Within r²SCAN+rVV10, the removal of one surface atom as TiO2(g) on initially clean TiN(100) after adsorption of 5.6 O atoms per nm² (0.71 nm² supercell) (remark: not checked against measurements; a rebuilt layer, which a real surface needn't reach; an upper bound) is found to have a minimum removal energy over the sites sampled, any ligands coming from the surface of 10.36 eV.

The removal of one surface atom as CF2(g) on F adsorbed on clean diamond C(100)-2×1 with unbuckled dimers, 7.9 atoms/nm² (1.01 nm² supercell) was studied in RPBE//r²SCAN+rVV10 (remark: not checked against measurements; an upper bound; r2SCAN+rVV10's magnetism here may be an artefact), where its minimum removal energy over the sites sampled, any ligands coming from the surface equals 7.22 eV.